First-principles data

amorphous InGaZnO4 of low density (5.24 g/cm³), Zn atom (bonded to 4 O; 3.30 Å from the defect) at an O vacancy holding one H (charge -1; as H on metal; the missing O was bonded to 2 Ga and 1 Zn; nearest metals Ga at 1.7 Å, Ga at 1.8 Å, Zn at 3.1 Å, Zn at 3.3 Å and In at 3.4 Å) by r²SCAN (remark: such values missed their lab check; a learned potential made the glass; metals trap two of the electrons, and in HSE06 such forms are almost never as stable as charge +1) => ⁶⁷Zn NMR quadrupolar coupling parameter C_Q 23.9 MHz, EFG tensor asymmetry 0.51